alpha-quartz SiO2, interstitial Ag (Ag(i)), charge 0, spin 1/2, about C2 symmetry, nucleus: O with 2 Si at 1.61 Å, 3.38 Å from the atom with the most spin, mean of 2 alike / DFT-HSE06 (remark: this charge is never the stable one) / ¹⁷O A_iso -8.99 MHz / b(¹⁷O) in A∥ = a + 2b -0.86 MHz / quadrupolar coupling constant χ of oxygen-17 -5.42 MHz / η 0.11 / site spin magnetisation (Voronoi-cell integration) 0.013 electrons / net s-electron spin within the atom's projector augmented-wave sphere 0.001 electrons
monoclinic HfO2 in P2_1/c, No. 14, interstitial Mo (Mo(i)), charge -3, spin 1/2, about C1 symmetry, nucleus: O with 3 Hf at 2.01 to 2.14 Å, 3.1 Å from the atom with the most spin / r2SCAN on HSE06 geometries (remark: this charge is never the stable one; in a test radical the isotropic part was over 25% off the all-electron value) / ¹⁷O A_iso -20.9 MHz / b(¹⁷O) in A∥ = a + 2b -5.85 MHz
alpha-Al2O3 in R-3c, No. 167, interstitial H paired with interstitial H (H(i)–H(i)), charge -1, spin 1/2, about C1 symmetry, nucleus: O with 4 Al at 1.88 to 1.98 Å and 1 H at 2.01 Å, 2.01 Å from the atom with the most spin / DD-PBE0 on HSE06 geometries (remark: this charge is never the stable one) / ¹⁷O A_iso -41.7 MHz / b(¹⁷O) in A∥ = a + 2b -9.93 MHz / quadrupolar coupling constant χ of oxygen-17 2.35 MHz / site spin magnetisation (Voronoi-cell integration) 0.053 electrons
monoclinic Ga2O3, Cu on the Ga site (Cu(Ga)), charge 0, spin 1, on the Ga site with 6 O at a mean 2.00 Å, about Cs symmetry, nucleus: O with 3 Ga at 1.87 to 2.07 Å and 1 Cu at 2.05 Å, 2.05 Å from the atom with the most spin, mean of 2 alike / DFT-HSE06 / ¹⁷O A_iso -24.2 MHz / b(¹⁷O) in A∥ = a + 2b -11.0 MHz / quadrupolar coupling constant χ of oxygen-17 -2.37 MHz / η 0.56 / site spin magnetisation (Voronoi-cell integration) 0.121 electrons / net s-electron spin within the atom's projector augmented-wave sphere 0.006 electrons
HfZrO4 in Pc, Ti on Hf's site, polar orthorhombic phase, Hf and Zr in alternate (001) planes, charge -2, spin 1, about C1 symmetry, nucleus: O with 2 Zr at 2.11 to 2.18 Å, 1 Hf at 2.18 Å and 1 Ti at 2.19 Å, 2.19 Å from the atom with the most spin / DFT-HSE06 / ¹⁷O A_iso 2.19 MHz / b(¹⁷O) in A∥ = a + 2b 0.51 MHz / quadrupolar coupling constant χ of oxygen-17 -1.20 MHz / η 0.56 / site spin magnetisation (Voronoi-cell integration) 0.030 electrons / net s-electron spin within the atom's projector augmented-wave sphere -0.001 electrons
monoclinic ZrO2, O vacancy (V(O)), charge -1, spin 1/2, on the O site with 4 Zr at a mean 2.21 Å, about C1 symmetry, nucleus: O with 4 Zr at 2.13 to 2.30 Å, 3.94 Å from the atom with the most spin / DD-PBE0 on HSE06 geometries / ¹⁷O A_iso -2.16 MHz / b(¹⁷O) in A∥ = a + 2b -3.51 MHz / quadrupolar coupling constant χ of oxygen-17 -1.33 MHz / site spin magnetisation (Voronoi-cell integration) 0.045 electrons